Calculated properties

## V_O near the SiO₂/Si₀.₇₅Ge₀.₂₅(110) interface, Si₀.₇₅Ge₀.₂₅ strained to Si, 2.6 Å into the amorphous SiO2 from interface 2, at a site bonded to 2 Si
HISS results
remark: one site in one model; one charge is only metastable; its rebonding leaves an atom further out short of a bond; the same calculation in HSE06 missed its lab check
transition level above valence band of Si0.75Ge0.25 (+2/0): -0.52 eV